| Crystal | Symmetry | System | Method | Remark | Result |
|---|---|---|---|---|---|
| CoFe | R-3m | neutral Fe-on-Co antisite, 32-atom cell, Fe-rich | r²SCAN | doubtful: it includes the strain energy of another functional's geometry | formation energy E_f 0.2 eV |
| La2Si3N4O3 | P-421m | (100) surface, 3.9 Å film | vdW-DF-cx | - | ionisation energy 4.4 eV |
| (100)-oriented CsAuBr3 perovskite surface | I4/mmm | 11.9 Å film | GGA-PBE | - | γ_surf 0.1 J/m2 |
| (110)-oriented zircon-type thorium(IV) silicate surface | - | 12.6 Å film | PET-OMat-S (machine-learned potential) | - | γ_surf 1.0 J/m2 |
| monoclinic ZrTi3Cr2N6 | P2/m | C_N center (next to 4 Cr and 2 Ti), 16.7% C | LAK | - | near-Fermi-level density of states (DOS, window half-width ≈ 0.4 eV) 0.307 states/eV per atom; spin polarisation in the vicinity of the Fermi level -17.85 %; net magnetic moment of the simulation cell (spin only) 4.205 μ_B; maximum spin magnetic moment on a single atom 2.475 μ_B |
| SnO2 | - | (100) film, about 11 Å thick, with Se for the outermost O | GGA-PBEsol | - | workfunction 5.3 eV |
| (11-20)-oriented hexagonal tungsten mononitride surface | P-6m2 | 8.5 Å film | GGA-PBE | - | near-Fermi-level density of states (DOS, window half-width ≈ 0.2 eV) 0.527 states/eV per atom |
| triclinic Bi4Sb2Te9 | P-1 | - | r²SCAN+rVV10 | - | cell length a 4.352 angstrom; b 10.77 angstrom; lattice parameter c 11.54 angstrom |